Formula; Symmetry; Case; Theory; Ionization potential (IP) [eV]
Y4N2STe2; C2/m; (110) surface, 11.1 Å film; r2SCAN+D3(BJ); 4.98
RbVO3; Pbcm; (010) surface, 5.7 Å film; BLYP; 5.75
monoclinic ordered In0.2Ga0.8As0.2Sb0.8(010) slab; Cm; 6.5 Å thick layer; HSE06 hybrid DFT; 5.02
BaHOBr; Pnma; (010) surface, 6.5 Å film; HLE17; 7.14